Relaxed structures from a DFT study of an adlayer of atomic Si on Rh(100)

They can include metastable forms and reference structures, such as a clean host or a free molecule. Learned potentials proposed many of the starting structures, and made any amorphous part.

A slab (Rh80Si19), relaxed in rev-vdW-DF2 with the first 48 atoms held:
99
Lattice="10.7803 0 0 0 10.7803 0 0 0 25" pbc="T T F"
Rh 0 0 6
Rh 2.695 0 6
Rh 5.39 0 6
Rh 8.085 0 6
Rh 0 2.695 6
Rh 2.695 2.695 6
Rh 5.39 2.695 6
Rh 8.085 2.695 6
Rh 0 5.39 6
Rh 2.695 5.39 6
Rh 5.39 5.39 6
Rh 8.085 5.39 6
Rh 0 8.085 6
Rh 2.695 8.085 6
Rh 5.39 8.085 6
Rh 8.085 8.085 6
Rh 1.347 1.347 7.906
Rh 4.043 1.347 7.906
Rh 6.738 1.347 7.906
Rh 9.433 1.347 7.906
Rh 1.347 4.043 7.906
Rh 4.043 4.043 7.906
Rh 6.738 4.043 7.906
Rh 9.433 4.043 7.906
Rh 1.347 6.738 7.906
Rh 4.043 6.738 7.906
Rh 6.738 6.738 7.906
Rh 9.433 6.738 7.906
Rh 1.347 9.433 7.906
Rh 4.043 9.433 7.906
Rh 6.738 9.433 7.906
Rh 9.433 9.433 7.906
Rh 0 0 9.811
Rh 2.695 0 9.811
Rh 5.39 0 9.811
Rh 8.085 0 9.811
Rh 0 2.695 9.811
Rh 2.695 2.695 9.811
Rh 5.39 2.695 9.811
Rh 8.085 2.695 9.811
Rh 0 5.39 9.811
Rh 2.695 5.39 9.811
Rh 5.39 5.39 9.811
Rh 8.085 5.39 9.811
Rh 0 8.085 9.811
Rh 2.695 8.085 9.811
Rh 5.39 8.085 9.811
Rh 8.085 8.085 9.811
Rh 1.362 1.347 11.695
Rh 4.046 1.344 11.721
Rh 6.728 1.339 11.706
Rh 9.426 1.341 11.674
Rh 1.361 4.045 11.691
Rh 6.725 4.045 11.701
Rh 9.432 4.039 11.664
Rh 4.04 4.05 11.73
Rh 1.361 6.736 11.691
Rh 4.04 6.73 11.73
Rh 6.725 6.736 11.701
Rh 9.432 6.741 11.664
Rh 1.362 9.433 11.695
Rh 4.046 9.436 11.721
Rh 6.728 9.441 11.706
Rh 9.426 9.439 11.674
Rh 0.002 0 13.612
Rh 10.757 5.39 13.63
Rh 8.124 2.688 13.657
Rh 10.752 2.667 13.658
Rh 8.123 5.39 13.671
Rh 8.124 8.092 13.657
Rh 10.752 8.113 13.658
Rh 2.66 0 13.804
Rh 5.399 0 13.812
Rh 8.133 0 13.782
Rh 2.648 2.694 13.77
Rh 5.399 2.698 13.787
Rh 2.665 5.39 13.846
Rh 5.409 5.39 13.836
Rh 2.648 8.086 13.771
Rh 5.399 8.082 13.788
Si 6.839 1.398 15.247
Si 1.181 3.984 15.213
Si 6.883 3.998 15.215
Si 1.181 6.796 15.213
Si 6.883 6.782 15.214
Si 6.839 9.382 15.248
Si 3.982 1.394 15.252
Si 4.036 4.003 15.299
Si 9.448 4.057 15.348
Si 9.448 6.723 15.347
Si 4.035 6.777 15.298
Si 3.982 9.386 15.253
Si 1.245 1.301 15.388
Si 9.501 1.341 15.38
Si 9.501 9.439 15.38
Si 1.245 9.479 15.388
Si 5.396 0 16.663
Si 2.382 5.391 16.728
Si 5.689 5.391 16.741

A slab (Rh80Si20), relaxed in rev-vdW-DF2 with the first 48 atoms held:
100
Lattice="10.7803 0 0 0 10.7803 0 0 0 25" pbc="T T F"
Rh 0 0 6
Rh 2.695 0 6
Rh 5.39 0 6
Rh 8.085 0 6
Rh 0 2.695 6
Rh 2.695 2.695 6
Rh 5.39 2.695 6
Rh 8.085 2.695 6
Rh 0 5.39 6
Rh 2.695 5.39 6
Rh 5.39 5.39 6
Rh 8.085 5.39 6
Rh 0 8.085 6
Rh 2.695 8.085 6
Rh 5.39 8.085 6
Rh 8.085 8.085 6
Rh 1.347 1.347 7.906
Rh 4.043 1.347 7.906
Rh 6.738 1.347 7.906
Rh 9.433 1.347 7.906
Rh 1.347 4.043 7.906
Rh 4.043 4.043 7.906
Rh 6.738 4.043 7.906
Rh 9.433 4.043 7.906
Rh 1.347 6.738 7.906
Rh 4.043 6.738 7.906
Rh 6.738 6.738 7.906
Rh 9.433 6.738 7.906
Rh 1.347 9.433 7.906
Rh 4.043 9.433 7.906
Rh 6.738 9.433 7.906
Rh 9.433 9.433 7.906
Rh 0 0 9.811
Rh 2.695 0 9.811
Rh 5.39 0 9.811
Rh 8.085 0 9.811
Rh 0 2.695 9.811
Rh 2.695 2.695 9.811
Rh 5.39 2.695 9.811
Rh 8.085 2.695 9.811
Rh 0 5.39 9.811
Rh 2.695 5.39 9.811
Rh 5.39 5.39 9.811
Rh 8.085 5.39 9.811
Rh 0 8.085 9.811
Rh 2.695 8.085 9.811
Rh 5.39 8.085 9.811
Rh 8.085 8.085 9.811
Rh 1.331 1.331 11.698
Rh 4.059 1.331 11.698
Rh 6.721 1.331 11.699
Rh 9.449 1.331 11.699
Rh 1.331 4.059 11.698
Rh 4.059 4.059 11.699
Rh 6.721 4.059 11.699
Rh 9.449 4.059 11.698
Rh 1.331 6.721 11.698
Rh 4.06 6.721 11.699
Rh 6.721 6.721 11.699
Rh 9.449 6.721 11.699
Rh 1.331 9.45 11.698
Rh 4.06 9.45 11.699
Rh 6.721 9.449 11.699
Rh 9.449 9.449 11.699
Rh 2.695 2.695 13.518
Rh 8.085 2.695 13.52
Rh 2.695 8.085 13.518
Rh 8.085 8.085 13.52
Rh 2.695 0 13.79
Rh 8.085 0 13.793
Rh 0.001 2.695 13.791
Rh 5.39 2.695 13.792
Rh 2.695 5.39 13.791
Rh 8.085 5.39 13.793
Rh 0.001 8.086 13.791
Rh 5.39 8.085 13.792
Rh 0.001 0 13.871
Rh 5.389 0 13.869
Rh 0 5.39 13.869
Rh 5.39 5.39 13.87
Si 1.433 1.433 15.296
Si 3.958 1.431 15.294
Si 6.821 1.431 15.294
Si 9.35 1.432 15.295
Si 1.432 3.959 15.295
Si 3.958 3.957 15.296
Si 6.822 3.958 15.295
Si 9.35 3.959 15.294
Si 1.432 6.822 15.295
Si 3.958 6.822 15.296
Si 6.822 6.822 15.295
Si 9.35 6.822 15.294
Si 1.434 9.348 15.296
Si 3.958 9.349 15.295
Si 6.82 9.349 15.294
Si 9.35 9.349 15.294
Si 0 0 16.698
Si 5.39 0 16.697
Si -0.001 5.391 16.697
Si 5.391 5.39 16.697

A slab (Rh80Si20), relaxed in rev-vdW-DF2 with the first 48 atoms held:
100
Lattice="10.7803 0 0 0 10.7803 0 0 0 25" pbc="T T F"
Rh 0 0 6
Rh 2.695 0 6
Rh 5.39 0 6
Rh 8.085 0 6
Rh 0 2.695 6
Rh 2.695 2.695 6
Rh 5.39 2.695 6
Rh 8.085 2.695 6
Rh 0 5.39 6
Rh 2.695 5.39 6
Rh 5.39 5.39 6
Rh 8.085 5.39 6
Rh 0 8.085 6
Rh 2.695 8.085 6
Rh 5.39 8.085 6
Rh 8.085 8.085 6
Rh 1.347 1.347 7.906
Rh 4.043 1.347 7.906
Rh 6.738 1.347 7.906
Rh 9.433 1.347 7.906
Rh 1.347 4.043 7.906
Rh 4.043 4.043 7.906
Rh 6.738 4.043 7.906
Rh 9.433 4.043 7.906
Rh 1.347 6.738 7.906
Rh 4.043 6.738 7.906
Rh 6.738 6.738 7.906
Rh 9.433 6.738 7.906
Rh 1.347 9.433 7.906
Rh 4.043 9.433 7.906
Rh 6.738 9.433 7.906
Rh 9.433 9.433 7.906
Rh 0 0 9.811
Rh 2.695 0 9.811
Rh 5.39 0 9.811
Rh 8.085 0 9.811
Rh 0 2.695 9.811
Rh 2.695 2.695 9.811
Rh 5.39 2.695 9.811
Rh 8.085 2.695 9.811
Rh 0 5.39 9.811
Rh 2.695 5.39 9.811
Rh 5.39 5.39 9.811
Rh 8.085 5.39 9.811
Rh 0 8.085 9.811
Rh 2.695 8.085 9.811
Rh 5.39 8.085 9.811
Rh 8.085 8.085 9.811
Rh 1.34 1.343 11.714
Rh 4.05 1.342 11.718
Rh 6.717 1.335 11.696
Rh 9.45 1.333 11.69
Rh 1.353 4.041 11.695
Rh 4.049 4.049 11.713
Rh 9.446 4.039 11.665
Rh 6.714 4.051 11.682
Rh 1.353 6.74 11.695
Rh 4.049 6.732 11.713
Rh 6.714 6.729 11.682
Rh 9.446 6.742 11.665
Rh 1.34 9.438 11.714
Rh 4.05 9.438 11.718
Rh 6.717 9.446 11.696
Rh 9.45 9.447 11.69
Rh 8.087 2.701 13.53
Rh 8.087 8.079 13.53
Rh 8.117 5.39 13.636
Rh 2.687 2.72 13.721
Rh 10.763 5.39 13.651
Rh 2.687 8.06 13.721
Rh 2.7 0 13.767
Rh 8.077 0 13.751
Rh 10.754 0 13.836
Rh 5.418 2.698 13.809
Rh 10.722 2.699 13.809
Rh 2.715 5.39 13.795
Rh 5.441 5.39 13.843
Rh 5.418 8.082 13.809
Rh 10.722 8.082 13.809
Rh 5.401 0 13.859
Si 1.389 1.387 15.248
Si 6.925 3.981 15.236
Si 1.262 4.052 15.203
Si 1.261 6.728 15.203
Si 6.925 6.799 15.236
Si 1.389 9.393 15.248
Si 3.99 1.407 15.277
Si 6.842 1.42 15.304
Si 9.31 1.43 15.297
Si 4.058 4.019 15.308
Si 4.058 6.761 15.308
Si 3.99 9.374 15.277
Si 6.842 9.361 15.305
Si 9.31 9.351 15.297
Si 9.404 4.109 15.375
Si 9.404 6.672 15.374
Si 0.003 0 16.692
Si 5.368 0 16.715
Si 5.673 5.39 16.73
Si 2.366 5.39 16.846

A slab (Rh80Si20), relaxed in rev-vdW-DF2 with the first 48 atoms held:
100
Lattice="10.7803 0 0 0 10.7803 0 0 0 25" pbc="T T F"
Rh 0 0 6
Rh 2.695 0 6
Rh 5.39 0 6
Rh 8.085 0 6
Rh 0 2.695 6
Rh 2.695 2.695 6
Rh 5.39 2.695 6
Rh 8.085 2.695 6
Rh 0 5.39 6
Rh 2.695 5.39 6
Rh 5.39 5.39 6
Rh 8.085 5.39 6
Rh 0 8.085 6
Rh 2.695 8.085 6
Rh 5.39 8.085 6
Rh 8.085 8.085 6
Rh 1.347 1.347 7.906
Rh 4.043 1.347 7.906
Rh 6.738 1.347 7.906
Rh 9.433 1.347 7.906
Rh 1.347 4.043 7.906
Rh 4.043 4.043 7.906
Rh 6.738 4.043 7.906
Rh 9.433 4.043 7.906
Rh 1.347 6.738 7.906
Rh 4.043 6.738 7.906
Rh 6.738 6.738 7.906
Rh 9.433 6.738 7.906
Rh 1.347 9.433 7.906
Rh 4.043 9.433 7.906
Rh 6.738 9.433 7.906
Rh 9.433 9.433 7.906
Rh 0 0 9.811
Rh 2.695 0 9.811
Rh 5.39 0 9.811
Rh 8.085 0 9.811
Rh 0 2.695 9.811
Rh 2.695 2.695 9.811
Rh 5.39 2.695 9.811
Rh 8.085 2.695 9.811
Rh 0 5.39 9.811
Rh 2.695 5.39 9.811
Rh 5.39 5.39 9.811
Rh 8.085 5.39 9.811
Rh 0 8.085 9.811
Rh 2.695 8.085 9.811
Rh 5.39 8.085 9.811
Rh 8.085 8.085 9.811
Rh 4.053 1.345 11.701
Rh 6.731 1.336 11.714
Rh 9.443 1.345 11.71
Rh 1.336 1.352 11.701
Rh 1.331 4.041 11.7
Rh 6.723 4.047 11.702
Rh 9.446 4.04 11.703
Rh 4.059 4.052 11.703
Rh 1.331 6.733 11.691
Rh 4.062 6.729 11.686
Rh 6.718 6.724 11.684
Rh 9.45 6.726 11.693
Rh 1.336 9.438 11.691
Rh 4.056 9.444 11.688
Rh 6.724 9.449 11.696
Rh 9.444 9.443 11.7
Rh 2.706 5.404 13.607
Rh 2.694 8.067 13.6
Rh 8.089 8.068 13.558
Rh 2.687 2.725 13.675
Rh 5.397 2.708 13.733
Rh 8.092 2.707 13.651
Rh 8.042 5.395 13.672
Rh 5.383 8.069 13.72
Rh 2.728 10.776 13.706
Rh 10.777 2.719 13.828
Rh 0.007 8.084 13.806
Rh 8.067 10.746 13.799
Rh 0.007 10.775 13.79
Rh 10.777 5.407 13.868
Rh 5.392 10.777 13.862
Rh 5.345 5.356 13.967
Si 1.408 1.314 15.229
Si 9.379 1.312 15.241
Si 3.994 1.453 15.241
Si 6.755 6.766 15.217
Si 9.335 6.756 15.248
Si 1.449 9.453 15.213
Si 6.791 1.455 15.289
Si 1.471 4.122 15.282
Si 9.301 4.096 15.274
Si 1.471 6.722 15.283
Si 3.999 9.307 15.268
Si 6.794 9.312 15.277
Si 9.391 9.391 15.3
Si 6.781 3.981 15.43
Si 3.96 6.782 15.397
Si 3.968 4.004 15.457
Si 5.331 0.05 16.703
Si 10.774 2.696 16.682
Si 0.25 8.181 16.833
Si 7.902 7.841 17.053

A slab (Rh80Si20), relaxed in rev-vdW-DF2 with the first 48 atoms held:
100
Lattice="10.7803 0 0 0 10.7803 0 0 0 25" pbc="T T F"
Rh 0 0 6
Rh 2.695 0 6
Rh 5.39 0 6
Rh 8.085 0 6
Rh 0 2.695 6
Rh 2.695 2.695 6
Rh 5.39 2.695 6
Rh 8.085 2.695 6
Rh 0 5.39 6
Rh 2.695 5.39 6
Rh 5.39 5.39 6
Rh 8.085 5.39 6
Rh 0 8.085 6
Rh 2.695 8.085 6
Rh 5.39 8.085 6
Rh 8.085 8.085 6
Rh 1.347 1.347 7.906
Rh 4.043 1.347 7.906
Rh 6.738 1.347 7.906
Rh 9.433 1.347 7.906
Rh 1.347 4.043 7.906
Rh 4.043 4.043 7.906
Rh 6.738 4.043 7.906
Rh 9.433 4.043 7.906
Rh 1.347 6.738 7.906
Rh 4.043 6.738 7.906
Rh 6.738 6.738 7.906
Rh 9.433 6.738 7.906
Rh 1.347 9.433 7.906
Rh 4.043 9.433 7.906
Rh 6.738 9.433 7.906
Rh 9.433 9.433 7.906
Rh 0 0 9.811
Rh 2.695 0 9.811
Rh 5.39 0 9.811
Rh 8.085 0 9.811
Rh 0 2.695 9.811
Rh 2.695 2.695 9.811
Rh 5.39 2.695 9.811
Rh 8.085 2.695 9.811
Rh 0 5.39 9.811
Rh 2.695 5.39 9.811
Rh 5.39 5.39 9.811
Rh 8.085 5.39 9.811
Rh 0 8.085 9.811
Rh 2.695 8.085 9.811
Rh 5.39 8.085 9.811
Rh 8.085 8.085 9.811
Rh 1.347 1.347 11.705
Rh 6.738 1.348 11.695
Rh 9.444 1.337 11.698
Rh 4.032 1.358 11.698
Rh 1.358 4.032 11.697
Rh 4.043 4.043 11.705
Rh 9.433 4.043 11.695
Rh 6.727 4.053 11.698
Rh 1.348 6.738 11.695
Rh 4.053 6.727 11.698
Rh 6.737 6.737 11.705
Rh 9.422 6.748 11.698
Rh 1.337 9.443 11.698
Rh 4.042 9.432 11.695
Rh 6.748 9.422 11.697
Rh 9.433 9.433 11.705
Rh 5.391 -0.001 13.574
Rh 8.085 2.694 13.573
Rh 0.001 5.39 13.573
Rh 2.695 8.085 13.577
Rh 2.695 2.695 13.749
Rh 8.085 8.085 13.749
Rh 0 0 13.753
Rh 8.052 0.032 13.79
Rh 5.422 2.662 13.792
Rh 10.748 2.728 13.791
Rh 2.662 5.421 13.79
Rh 5.391 5.39 13.753
Rh 8.118 5.357 13.792
Rh 0.031 8.053 13.792
Rh 5.359 8.117 13.79
Rh 2.727 10.748 13.791
Si 1.348 1.349 15.196
Si 4.04 4.042 15.197
Si 6.739 6.739 15.196
Si 9.431 9.433 15.196
Si 4.143 1.247 15.296
Si 9.331 1.449 15.296
Si 6.839 3.941 15.297
Si 1.247 4.143 15.297
Si 9.534 6.636 15.297
Si 3.943 6.837 15.294
Si 1.448 9.332 15.296
Si 6.638 9.532 15.297
Si 6.739 1.347 15.464
Si 9.434 4.043 15.464
Si 1.346 6.737 15.464
Si 4.044 9.434 15.463
Si 0.002 0 16.712
Si 2.697 2.693 16.716
Si 5.39 5.392 16.712
Si 8.087 8.084 16.716

A slab (Rh80Si22), relaxed in rev-vdW-DF2 with the first 48 atoms held:
102
Lattice="10.7803 0 0 0 10.7803 0 0 0 25" pbc="T T F"
Rh 0 0 6
Rh 2.695 0 6
Rh 5.39 0 6
Rh 8.085 0 6
Rh 0 2.695 6
Rh 2.695 2.695 6
Rh 5.39 2.695 6
Rh 8.085 2.695 6
Rh 0 5.39 6
Rh 2.695 5.39 6
Rh 5.39 5.39 6
Rh 8.085 5.39 6
Rh 0 8.085 6
Rh 2.695 8.085 6
Rh 5.39 8.085 6
Rh 8.085 8.085 6
Rh 1.347 1.347 7.906
Rh 4.043 1.347 7.906
Rh 6.738 1.347 7.906
Rh 9.433 1.347 7.906
Rh 1.347 4.043 7.906
Rh 4.043 4.043 7.906
Rh 6.738 4.043 7.906
Rh 9.433 4.043 7.906
Rh 1.347 6.738 7.906
Rh 4.043 6.738 7.906
Rh 6.738 6.738 7.906
Rh 9.433 6.738 7.906
Rh 1.347 9.433 7.906
Rh 4.043 9.433 7.906
Rh 6.738 9.433 7.906
Rh 9.433 9.433 7.906
Rh 0 0 9.811
Rh 2.695 0 9.811
Rh 5.39 0 9.811
Rh 8.085 0 9.811
Rh 0 2.695 9.811
Rh 2.695 2.695 9.811
Rh 5.39 2.695 9.811
Rh 8.085 2.695 9.811
Rh 0 5.39 9.811
Rh 2.695 5.39 9.811
Rh 5.39 5.39 9.811
Rh 8.085 5.39 9.811
Rh 0 8.085 9.811
Rh 2.695 8.085 9.811
Rh 5.39 8.085 9.811
Rh 8.085 8.085 9.811
Rh 1.344 1.37 11.672
Rh 4.046 1.369 11.672
Rh 6.734 1.369 11.672
Rh 9.436 1.369 11.672
Rh 1.337 4.044 11.72
Rh 4.053 4.044 11.719
Rh 6.727 4.044 11.72
Rh 9.443 4.044 11.72
Rh 1.337 6.736 11.719
Rh 4.053 6.736 11.719
Rh 6.727 6.736 11.719
Rh 9.444 6.736 11.719
Rh 1.343 9.411 11.672
Rh 4.046 9.411 11.672
Rh 6.734 9.411 11.672
Rh 9.436 9.411 11.672
Rh 0 0.001 13.6
Rh 2.695 0 13.607
Rh 5.39 -0.001 13.6
Rh 8.085 0 13.607
Rh 2.696 5.39 13.728
Rh 8.086 5.39 13.73
Rh 2.695 2.67 13.756
Rh 8.086 2.67 13.756
Rh 0.002 5.391 13.841
Rh 5.39 5.39 13.842
Rh 2.695 8.11 13.755
Rh 8.086 8.11 13.756
Rh 0 2.695 13.876
Rh 5.39 2.695 13.875
Rh 0 8.085 13.877
Rh 5.391 8.085 13.874
Si 1.351 1.27 15.196
Si 4.039 1.27 15.195
Si 6.741 1.271 15.196
Si 9.429 1.271 15.196
Si 1.35 9.51 15.196
Si 4.039 9.509 15.195
Si 6.741 9.509 15.196
Si 9.43 9.51 15.196
Si 1.427 4.027 15.308
Si 3.965 4.026 15.309
Si 6.816 4.027 15.307
Si 9.357 4.026 15.308
Si 1.428 6.753 15.307
Si 3.965 6.754 15.31
Si 6.815 6.753 15.308
Si 9.356 6.754 15.307
Si 0 5.39 16.794
Si 5.389 5.388 16.794
Si 1.346 0.001 17.228
Si 4.044 0 17.227
Si 6.737 0.001 17.226
Si 9.433 0.001 17.226

A slab (Rh80Si22), relaxed in rev-vdW-DF2 with the first 48 atoms held:
102
Lattice="10.7803 0 0 0 10.7803 0 0 0 25" pbc="T T F"
Rh 0 0 6
Rh 2.695 0 6
Rh 5.39 0 6
Rh 8.085 0 6
Rh 0 2.695 6
Rh 2.695 2.695 6
Rh 5.39 2.695 6
Rh 8.085 2.695 6
Rh 0 5.39 6
Rh 2.695 5.39 6
Rh 5.39 5.39 6
Rh 8.085 5.39 6
Rh 0 8.085 6
Rh 2.695 8.085 6
Rh 5.39 8.085 6
Rh 8.085 8.085 6
Rh 1.347 1.347 7.906
Rh 4.043 1.347 7.906
Rh 6.738 1.347 7.906
Rh 9.433 1.347 7.906
Rh 1.347 4.043 7.906
Rh 4.043 4.043 7.906
Rh 6.738 4.043 7.906
Rh 9.433 4.043 7.906
Rh 1.347 6.738 7.906
Rh 4.043 6.738 7.906
Rh 6.738 6.738 7.906
Rh 9.433 6.738 7.906
Rh 1.347 9.433 7.906
Rh 4.043 9.433 7.906
Rh 6.738 9.433 7.906
Rh 9.433 9.433 7.906
Rh 0 0 9.811
Rh 2.695 0 9.811
Rh 5.39 0 9.811
Rh 8.085 0 9.811
Rh 0 2.695 9.811
Rh 2.695 2.695 9.811
Rh 5.39 2.695 9.811
Rh 8.085 2.695 9.811
Rh 0 5.39 9.811
Rh 2.695 5.39 9.811
Rh 5.39 5.39 9.811
Rh 8.085 5.39 9.811
Rh 0 8.085 9.811
Rh 2.695 8.085 9.811
Rh 5.39 8.085 9.811
Rh 8.085 8.085 9.811
Rh 1.337 1.332 11.701
Rh 4.042 1.342 11.688
Rh 6.746 1.334 11.695
Rh 9.436 1.325 11.718
Rh 9.44 4.039 11.683
Rh 1.354 4.057 11.692
Rh 4.046 4.067 11.704
Rh 6.733 4.052 11.693
Rh 1.352 6.728 11.693
Rh 4.04 6.713 11.704
Rh 6.731 6.723 11.692
Rh 9.426 6.742 11.683
Rh 1.339 9.446 11.695
Rh 4.043 9.438 11.688
Rh 6.748 9.448 11.701
Rh 9.429 9.455 11.718
Rh 2.687 2.702 13.637
Rh 5.389 2.712 13.635
Rh 2.697 8.068 13.635
Rh 5.398 8.078 13.637
Rh 0.012 2.687 13.713
Rh 8.087 2.698 13.659
Rh 0.006 5.397 13.688
Rh 8.079 5.383 13.688
Rh 8.074 8.094 13.713
Rh 10.778 8.083 13.659
Rh 2.682 0.004 13.776
Rh 5.403 10.776 13.776
Rh 8.085 0.003 13.883
Rh 2.681 5.405 13.927
Rh 5.404 5.375 13.927
Rh 0 10.778 13.883
Si 4.06 1.372 15.177
Si 6.686 1.501 15.223
Si 9.379 4.067 15.185
Si 9.487 6.713 15.185
Si 1.4 9.28 15.223
Si 4.026 9.408 15.177
Si 1.42 1.401 15.342
Si 9.437 1.456 15.328
Si 4.028 3.938 15.271
Si 1.289 4.027 15.27
Si 4.057 6.841 15.271
Si 6.796 6.753 15.269
Si 9.429 9.325 15.328
Si 6.666 9.379 15.342
Si 6.789 4.01 15.415
Si 1.296 6.77 15.415
Si 7.842 0.23 16.837
Si 0.243 10.55 16.837
Si 3.124 2.53 17.048
Si 10.602 3.141 17.019
Si 8.263 7.639 17.019
Si 4.962 8.248 17.048

A slab (Rh80Si22), relaxed in rev-vdW-DF2 with the first 48 atoms held:
102
Lattice="10.7803 0 0 0 10.7803 0 0 0 25" pbc="T T F"
Rh 0 0 6
Rh 2.695 0 6
Rh 5.39 0 6
Rh 8.085 0 6
Rh 0 2.695 6
Rh 2.695 2.695 6
Rh 5.39 2.695 6
Rh 8.085 2.695 6
Rh 0 5.39 6
Rh 2.695 5.39 6
Rh 5.39 5.39 6
Rh 8.085 5.39 6
Rh 0 8.085 6
Rh 2.695 8.085 6
Rh 5.39 8.085 6
Rh 8.085 8.085 6
Rh 1.347 1.347 7.906
Rh 4.043 1.347 7.906
Rh 6.738 1.347 7.906
Rh 9.433 1.347 7.906
Rh 1.347 4.043 7.906
Rh 4.043 4.043 7.906
Rh 6.738 4.043 7.906
Rh 9.433 4.043 7.906
Rh 1.347 6.738 7.906
Rh 4.043 6.738 7.906
Rh 6.738 6.738 7.906
Rh 9.433 6.738 7.906
Rh 1.347 9.433 7.906
Rh 4.043 9.433 7.906
Rh 6.738 9.433 7.906
Rh 9.433 9.433 7.906
Rh 0 0 9.811
Rh 2.695 0 9.811
Rh 5.39 0 9.811
Rh 8.085 0 9.811
Rh 0 2.695 9.811
Rh 2.695 2.695 9.811
Rh 5.39 2.695 9.811
Rh 8.085 2.695 9.811
Rh 0 5.39 9.811
Rh 2.695 5.39 9.811
Rh 5.39 5.39 9.811
Rh 8.085 5.39 9.811
Rh 0 8.085 9.811
Rh 2.695 8.085 9.811
Rh 5.39 8.085 9.811
Rh 8.085 8.085 9.811
Rh 1.341 1.366 11.703
Rh 4.04 1.371 11.692
Rh 6.741 1.371 11.692
Rh 9.44 1.366 11.702
Rh 1.34 4.024 11.703
Rh 4.039 4.019 11.692
Rh 6.741 4.019 11.692
Rh 9.44 4.024 11.703
Rh 1.34 6.756 11.702
Rh 4.039 6.761 11.692
Rh 6.741 6.761 11.692
Rh 9.44 6.756 11.703
Rh 1.341 9.414 11.703
Rh 4.04 9.409 11.692
Rh 6.741 9.409 11.692
Rh 9.44 9.414 11.703
Rh 2.71 0 13.605
Rh 5.391 0 13.581
Rh 8.071 0 13.604
Rh 2.709 5.39 13.604
Rh 5.39 5.39 13.581
Rh 8.07 5.39 13.605
Rh 0.001 0 13.712
Rh 0 5.39 13.712
Rh 0.001 2.695 13.829
Rh 0 8.085 13.829
Rh 2.698 2.695 13.883
Rh 5.391 2.695 13.938
Rh 8.084 2.695 13.882
Rh 2.697 8.085 13.883
Rh 5.39 8.085 13.938
Rh 8.083 8.085 13.883
Si 1.38 1.249 15.28
Si 4.042 1.248 15.254
Si 6.74 1.249 15.253
Si 9.401 1.249 15.28
Si 1.38 4.141 15.28
Si 4.041 4.141 15.253
Si 6.74 4.141 15.253
Si 9.401 4.141 15.28
Si 1.379 6.639 15.28
Si 4.04 6.638 15.253
Si 6.739 6.638 15.254
Si 9.401 6.639 15.28
Si 1.38 9.531 15.28
Si 4.041 9.531 15.253
Si 6.74 9.532 15.253
Si 9.401 9.531 15.28
Si 0.001 2.695 16.715
Si 0 8.085 16.715
Si 6.656 0.002 17.28
Si 4.125 5.391 17.28
Si 6.654 5.389 17.281
Si 4.127 10.777 17.281

A slab (Rh80Si22), relaxed in rev-vdW-DF2 with the first 48 atoms held:
102
Lattice="10.7803 0 0 0 10.7803 0 0 0 25" pbc="T T F"
Rh 0 0 6
Rh 2.695 0 6
Rh 5.39 0 6
Rh 8.085 0 6
Rh 0 2.695 6
Rh 2.695 2.695 6
Rh 5.39 2.695 6
Rh 8.085 2.695 6
Rh 0 5.39 6
Rh 2.695 5.39 6
Rh 5.39 5.39 6
Rh 8.085 5.39 6
Rh 0 8.085 6
Rh 2.695 8.085 6
Rh 5.39 8.085 6
Rh 8.085 8.085 6
Rh 1.347 1.347 7.906
Rh 4.043 1.347 7.906
Rh 6.738 1.347 7.906
Rh 9.433 1.347 7.906
Rh 1.347 4.043 7.906
Rh 4.043 4.043 7.906
Rh 6.738 4.043 7.906
Rh 9.433 4.043 7.906
Rh 1.347 6.738 7.906
Rh 4.043 6.738 7.906
Rh 6.738 6.738 7.906
Rh 9.433 6.738 7.906
Rh 1.347 9.433 7.906
Rh 4.043 9.433 7.906
Rh 6.738 9.433 7.906
Rh 9.433 9.433 7.906
Rh 0 0 9.811
Rh 2.695 0 9.811
Rh 5.39 0 9.811
Rh 8.085 0 9.811
Rh 0 2.695 9.811
Rh 2.695 2.695 9.811
Rh 5.39 2.695 9.811
Rh 8.085 2.695 9.811
Rh 0 5.39 9.811
Rh 2.695 5.39 9.811
Rh 5.39 5.39 9.811
Rh 8.085 5.39 9.811
Rh 0 8.085 9.811
Rh 2.695 8.085 9.811
Rh 5.39 8.085 9.811
Rh 8.085 8.085 9.811
Rh 1.347 1.365 11.698
Rh 4.048 1.371 11.713
Rh 6.724 1.377 11.7
Rh 9.439 1.371 11.685
Rh 1.361 4.013 11.7
Rh 4.037 4.019 11.713
Rh 6.738 4.025 11.698
Rh 9.427 4.019 11.685
Rh 1.361 6.767 11.7
Rh 4.037 6.761 11.713
Rh 6.738 6.755 11.698
Rh 9.426 6.761 11.685
Rh 1.347 9.416 11.698
Rh 4.048 9.409 11.713
Rh 6.724 9.403 11.699
Rh 9.439 9.41 11.685
Rh 8.085 0 13.513
Rh 0 5.39 13.513
Rh 2.694 0 13.59
Rh 5.391 5.39 13.589
Rh 5.403 0 13.69
Rh 10.765 0 13.658
Rh 2.682 5.39 13.69
Rh 8.1 5.39 13.659
Rh 8.088 2.695 13.854
Rh 10.777 2.695 13.854
Rh 8.088 8.086 13.854
Rh 10.777 8.085 13.854
Rh 2.691 2.685 13.964
Rh 5.394 2.705 13.964
Rh 2.691 8.095 13.964
Rh 5.394 8.076 13.964
Si 1.322 1.25 15.271
Si 4.037 1.242 15.293
Si 6.802 1.249 15.271
Si 9.394 1.26 15.256
Si 1.282 4.141 15.272
Si 4.048 4.148 15.293
Si 6.762 4.141 15.271
Si 9.471 4.13 15.255
Si 1.282 6.639 15.272
Si 4.049 6.632 15.293
Si 6.763 6.64 15.271
Si 9.472 6.65 15.255
Si 1.322 9.53 15.271
Si 4.037 9.538 15.293
Si 6.802 9.532 15.271
Si 9.394 9.521 15.256
Si 8.104 0.001 17.081
Si 10.757 5.39 17.081
Si 1.408 0 17.298
Si 3.921 0 17.319
Si 4.164 5.389 17.318
Si 6.677 5.392 17.298
